We ran PBEsol+D3(BJ) on Ba2 Be1 N2 [No. 139] (uniaxially strained by +1.5% along [100]) and found that its elastic strain energy is 1.183 meV per atom and its applied uniaxial stress (σ > 0 for tension) is 1.319 GPa.
When Ge5Si3 [Pm] (+1.2% biaxial strain in the (001) plane) is calculated with GFN1-xTB (tight binding), the elastic strain energy is 2.990 meV per atom and the mean biaxial stress (tension positive) is 1.677 GPa.